Ga4Bi3As [P-43m]
functional: r2SCAN+rVV10
reflectivity at 450 nm: 40 %
reflectivity at 550 nm: 40 %
reflectivity at 633 nm: 40 %
reflectivity at 650 nm: 40 %

Y2Pd2Ge [C2/c]
functional: r²SCAN
reflectivity at 450 nm: 44 %
reflectivity at 550 nm: 50 %
reflectivity at 633 nm: 52 %
reflectivity at 650 nm: 53 %

CuRh2Se4 [C2/m, #12]
functional: r²SCAN
reflectivity at 450 nm: 52 %
reflectivity at 550 nm: 53 %
reflectivity at 633 nm: 49 %
reflectivity at 650 nm: 49 %

Au3Ga8Mg3 [Immm, #71]
functional: r²SCAN
reflectivity at 450 nm: 70 %
reflectivity at 550 nm: 69 %
reflectivity at 633 nm: 70 %
reflectivity at 650 nm: 70 %

Ba3I2Tl [Immm, #71]
functional: r2SCAN+rVV10
reflectivity at 450 nm: 20 %
reflectivity at 550 nm: 29 %
reflectivity at 633 nm: 32 %
reflectivity at 650 nm: 32 %

Al5CoY [P4/mmm, #123]
functional: r²SCAN
reflectivity at 450 nm: 54 %
reflectivity at 550 nm: 48 %
reflectivity at 633 nm: 49 %
reflectivity at 650 nm: 50 %

Si2SnY2 [P4/mbm, #127]
functional: r²SCAN
reflectivity at 450 nm: 49 %
reflectivity at 550 nm: 54 %
reflectivity at 633 nm: 59 %
reflectivity at 650 nm: 59 %

Pd2SnTb2 [P4/mbm, #127]
functional: r²SCAN
reflectivity at 450 nm: 46 %
reflectivity at 550 nm: 47 %
reflectivity at 633 nm: 50 %
reflectivity at 650 nm: 50 %

S2V3 [I4/mmm, #139]
functional: r2SCAN+rVV10
reflectivity at 450 nm: 47 %
reflectivity at 550 nm: 45 %
reflectivity at 633 nm: 49 %
reflectivity at 650 nm: 50 %

Ba2PdIn2 [C2/m]
functional: r²SCAN
reflectivity at 450 nm: 42 %
reflectivity at 550 nm: 48 %
reflectivity at 633 nm: 53 %
reflectivity at 650 nm: 54 %

CuMgZr4 [P4/mmm, #123]
functional: r²SCAN
reflectivity at 450 nm: 60 %
reflectivity at 550 nm: 56 %
reflectivity at 633 nm: 60 %
reflectivity at 650 nm: 61 %

AsC2V4Zn [P-6m2, #187]
functional: r²SCAN
reflectivity at 450 nm: 53 %
reflectivity at 550 nm: 55 %
reflectivity at 633 nm: 55 %
reflectivity at 650 nm: 56 %

Ca6InZn5 [Cmmm, #65]
functional: r²SCAN
reflectivity at 450 nm: 59 %
reflectivity at 550 nm: 55 %
reflectivity at 633 nm: 47 %
reflectivity at 650 nm: 49 %

SiSr2 [P63/mmc, #194]
functional: r²SCAN
reflectivity at 450 nm: 51 %
reflectivity at 550 nm: 47 %
reflectivity at 633 nm: 47 %
reflectivity at 650 nm: 47 %

BaGdCo2O5 [P4/mmm]
functional: r2SCAN+U
reflectivity at 450 nm: 16 %
reflectivity at 550 nm: 13 %
reflectivity at 633 nm: 11 %
reflectivity at 650 nm: 11 %

InPd2Te3 [P-3m1, #164]
functional: r2SCAN+rVV10
reflectivity at 450 nm: 59 %
reflectivity at 550 nm: 65 %
reflectivity at 633 nm: 66 %
reflectivity at 650 nm: 66 %